Q: What does EAM (force field) give for AgAu2 (space group Cmcm) (-0.5% biaxial strain in the (001) plane)?
A: The E_strained − E_unstrained is 0.242 meV per atom and the avg. in-plane stress (+ = tension) is -0.468 GPa.